{"compound": "monoclinic ZrO2(001) hydroxylated to 7.5 bridged OH groups/nm²", "system": "C atom (in C3H9Si; bonded to 3 H and Si; one of 3 alike) of reacted SiMe3Cl (split into C3H9Si (on O) and Cl (on Zr)), surface concentration Γ = 0.93 nm⁻²", "method": "r2SCAN ΔSCF on r2SCAN+rVV10 geometries", "remark": "not checked against measurements; other products may be lower", "C 1s CLS (ref.: C bonded to 3 H and 1 Si in gas-phase TMSCl) [eV]": -1.38, "initial-state term of the C 1s BE shift, ref. C bonded to 3 H and Si in gaseous SiMe3Cl [eV]": -0.16, "core-hole screening contribution to the carbon 1s shift relative to C bonded to 3 H and Si in gaseous Me3SiCl [eV]": -1.22}
{"compound": "monolayer boron phosphide on a polar monolayer of α-In2Se3-type Ga2Se3", "system": "2×2 on √3×√3 cells, rotated by 30°, the polar layer strained to fit, the polar layer's dipole away from boron phosphide, which lies on its sixfold side", "method": "HSE06-D3(BJ) on r2SCAN+rVV10 geometries", "remark": "not checked against measurements", "electrostatic potential step ΔV (upper minus lower vacuum) [V]": -1.221}